Computed values

Au3SnSb2 (I4/mmm); r2SCAN; lattice parameter a: 4.018 angstrom; unit cell dimension c: 17.27 angstrom
Sn5Se6 (C2/m), (010)-oriented surface, 18.4 Å film; HSE06; electron work function: 4.8 eV